Computed values

ωB97M-V//ωB97X-D3(BJ) predicts that the gas-phase dissociation MoCl5(NMe3)⁺ (in loosely held pieces) → MoCl5⁺ + NMe3 (remark: not checked against measurements; far from the other functionals) has a dissociation energy at 0 K of 2.18 eV.
ωB97M-V//ωB97X-D3(BJ) gives the reaction SbOF⁺(g) → SbO(g) + F⁺(g) (remark: not checked against measurements) a dissociation energy at 0 K of 11.82 eV.